Simulation summary

Task: estimate the a collision-limit estimate on r2SCAN-D4//PBE0-D3(BJ) result for the gas-phase reaction [InMe2(OtBu)]2 → 2 InMe2(OtBu) (remark: not checked against measurements).
Answer: log₁₀ of the upper-bound high-pressure-limit rate coefficient in s⁻¹ at 200 °C -2.8, log₁₀ of the upper-bound high-pressure-limit rate coefficient in s⁻¹ at 300 °C 1.3 and log₁₀ of the upper-bound high-pressure-limit rate coefficient in s⁻¹ at 400 °C 4.2

Q: What does a collision-limit estimate on ωB97M-V//PBE0-D3(BJ) give for the gas-phase reaction SnCl3(OEt) → SnCl2(OEt) + Cl (remark: not checked against measurements)?
A: The log₁₀ of the upper-bound high-pressure-limit rate coefficient in s⁻¹ at 200 °C is -21.8, the log₁₀ of the upper-bound high-pressure-limit rate coefficient in s⁻¹ at 300 °C is -15.0 and the log₁₀ of the upper-bound high-pressure-limit rate coefficient in s⁻¹ at 400 °C is -10.2.

Q: What does a collision-limit estimate on PBE0-D3(BJ) give for the gas-phase reaction WCl5(NHMe) → WCl5 + NHMe (remark: not checked against measurements; spin-orbit coupling is treated only roughly)?
A: The log₁₀ of the upper-bound high-pressure-limit rate coefficient in s⁻¹ at 200 °C is -4.6, the log₁₀ of the upper-bound high-pressure-limit rate coefficient in s⁻¹ at 300 °C is -0.6 and the log₁₀ of the upper-bound high-pressure-limit rate coefficient in s⁻¹ at 400 °C is 2.2.

Task: estimate the a collision-limit estimate on r2SCAN-D4//PBE0-D3(BJ) result for the gas-phase reaction GeEt4 → GeEt3 + Et (remark: not checked against measurements).
Answer: log₁₀ of the upper-bound high-pressure-limit rate coefficient in s⁻¹ at 200 °C -11.2, log₁₀ of the upper-bound high-pressure-limit rate coefficient in s⁻¹ at 300 °C -5.6 and log₁₀ of the upper-bound high-pressure-limit rate coefficient in s⁻¹ at 400 °C -1.7

Task: estimate the a collision-limit estimate on ωB97M(2)//PBE0-D3(BJ) result for the gas-phase reaction Zr(MeCp)(NEtMe)3 → Zr(MeCp)(NEtMe)2 + NEtMe (remark: not checked against measurements).
Answer: log₁₀ of the upper-bound high-pressure-limit rate coefficient in s⁻¹ at 200 °C -18.0, log₁₀ of the upper-bound high-pressure-limit rate coefficient in s⁻¹ at 300 °C -11.3 and log₁₀ of the upper-bound high-pressure-limit rate coefficient in s⁻¹ at 400 °C -6.6

Task: estimate the a collision-limit estimate on ωB97M(2)//PBE0-D3(BJ) result for the gas-phase reaction [ZnMe(SH)]2 → 2 ZnMe(SH) (remark: not checked against measurements).
Answer: log₁₀ of the upper-bound high-pressure-limit rate coefficient in s⁻¹ at 200 °C 10.1, log₁₀ of the upper-bound high-pressure-limit rate coefficient in s⁻¹ at 300 °C 11.5 and log₁₀ of the upper-bound high-pressure-limit rate coefficient in s⁻¹ at 400 °C 12.5

Q: What does a collision-limit estimate on ωB97M-V//PBE0-D3(BJ) give for the gas-phase reaction Pt(Me-amd)2 → Pt(Me-amd) + Me-amd (Me-amd: N,N'-dimethylacetamidinato) (remark: not checked against measurements; unsure, as CCSD(T) disagrees)?
A: The log₁₀ of the upper-bound high-pressure-limit rate coefficient in s⁻¹ at 200 °C is -28.0, the log₁₀ of the upper-bound high-pressure-limit rate coefficient in s⁻¹ at 300 °C is -19.3 and the log₁₀ of the upper-bound high-pressure-limit rate coefficient in s⁻¹ at 400 °C is -13.2.

Task: estimate the a collision-limit estimate on ωB97M-V//PBE0-D3(BJ) result for the gas-phase reaction AlCl2(OiPr) → AlCl(OiPr) + Cl (remark: not checked against measurements).
Answer: log₁₀ of the upper-bound high-pressure-limit rate coefficient in s⁻¹ at 200 °C -37.9, log₁₀ of the upper-bound high-pressure-limit rate coefficient in s⁻¹ at 300 °C -28.3 and log₁₀ of the upper-bound high-pressure-limit rate coefficient in s⁻¹ at 400 °C -21.6

Q: What does a collision-limit estimate on PBE0-D3(BJ) give for the gas-phase reaction GaEt3(thf) → GaEt3 + THF (thf: tetrahydrofuran) (remark: not checked against measurements; at the collision or kT/h limit)?
A: The log₁₀ of the upper-bound high-pressure-limit rate coefficient in s⁻¹ at 300 °C is 13.1.

Q: What does a collision-limit estimate on ωB97M-V//PBE0-D3(BJ) give for the gas-phase reaction MoCl2(OH)3 → MoCl(OH)3 + Cl (remark: not checked against measurements)?
A: The log₁₀ of the upper-bound high-pressure-limit rate coefficient in s⁻¹ at 200 °C is -11.0, the log₁₀ of the upper-bound high-pressure-limit rate coefficient in s⁻¹ at 300 °C is -6.2 and the log₁₀ of the upper-bound high-pressure-limit rate coefficient in s⁻¹ at 400 °C is -2.8.

Q: What does a collision-limit estimate on r2SCAN-D4//PBE0-D3(BJ) give for the gas-phase reaction RuH2(PF3)4 → RuH2(PF3)3 + PF3 (remark: not checked against measurements)?
A: The log₁₀ of the upper-bound high-pressure-limit rate coefficient in s⁻¹ at 200 °C is -2.5, the log₁₀ of the upper-bound high-pressure-limit rate coefficient in s⁻¹ at 300 °C is 1.2 and the log₁₀ of the upper-bound high-pressure-limit rate coefficient in s⁻¹ at 400 °C is 3.9.

Task: estimate the a collision-limit estimate on r2SCAN-D4//PBE0-D3(BJ) result for the gas-phase reaction BMe2(SMe) → BMe2 + SMe (remark: not checked against measurements).
Answer: log₁₀ of the upper-bound high-pressure-limit rate coefficient in s⁻¹ at 200 °C -27.6, log₁₀ of the upper-bound high-pressure-limit rate coefficient in s⁻¹ at 300 °C -19.5 and log₁₀ of the upper-bound high-pressure-limit rate coefficient in s⁻¹ at 400 °C -13.8

Q: What does a collision-limit estimate on PBE0-D3(BJ) give for the gas-phase reaction [Y(OEt)3]2 → 2 Y(OEt)3 (remark: not checked against measurements)?
A: The log₁₀ of the upper-bound high-pressure-limit rate coefficient in s⁻¹ at 200 °C is -5.9, the log₁₀ of the upper-bound high-pressure-limit rate coefficient in s⁻¹ at 300 °C is -0.8 and the log₁₀ of the upper-bound high-pressure-limit rate coefficient in s⁻¹ at 400 °C is 2.8.

Task: estimate the a collision-limit estimate on CCSD(T)//PBE0-D3(BJ) result for the gas-phase reaction SF4 → SF3 + F (remark: not checked against measurements).
Answer: log₁₀ of the upper-bound high-pressure-limit rate coefficient in s⁻¹ at 200 °C -25.3, log₁₀ of the upper-bound high-pressure-limit rate coefficient in s⁻¹ at 300 °C -17.7 and log₁₀ of the upper-bound high-pressure-limit rate coefficient in s⁻¹ at 400 °C -12.3

Task: estimate the a collision-limit estimate on r2SCAN-D4//PBE0-D3(BJ) result for the gas-phase reaction CuF → Cu + F (remark: not checked against measurements).
Answer: log₁₀ of the upper-bound high-pressure-limit rate coefficient in s⁻¹ at 200 °C -30.4, log₁₀ of the upper-bound high-pressure-limit rate coefficient in s⁻¹ at 300 °C -22.5 and log₁₀ of the upper-bound high-pressure-limit rate coefficient in s⁻¹ at 400 °C -16.9

Q: What does a collision-limit estimate on PBE0-D3(BJ) give for the gas-phase reaction PtMe2(cod) → PtMe2 + cod (cod: 1,5-cyclooctadiene) (remark: not checked against measurements)?
A: The log₁₀ of the upper-bound high-pressure-limit rate coefficient in s⁻¹ at 200 °C is -5.6, the log₁₀ of the upper-bound high-pressure-limit rate coefficient in s⁻¹ at 300 °C is -1.1 and the log₁₀ of the upper-bound high-pressure-limit rate coefficient in s⁻¹ at 400 °C is 2.0.